Simulation summary

At the AM05 level, Ag2CdGeSe4 in Aem2, no. 39 (remark: doubtful: it includes the strain energy of another functional's geometry) shows an E − E(I-4 ordering) of 5.285 meV atom⁻¹.
According to DFT-r2SCAN, CdIn2Te4 in Ama2 has an E − E(I-4 ordering) of 15.16 meV atom⁻¹.